## SrAgVTe3 in P21/m
HISS results
remark: doubtful: the run may have ended in a false, metastable or unconverged electronic or spin state
calculated band gap: 0.00 eV

## Hf6HgPb2 in P-62m, no. 189
HISS results
volume: 22.4 Å³ per atom